formula  symmetry  theory  atomic volume [A^3/atom]
hexagonal TiNbGe  P-62m, No. 189  SOGGA  16.0